Si2Sb2Te3Se3 (space group P1, #1) by LDA -> effective mass of electrons 0.12 m0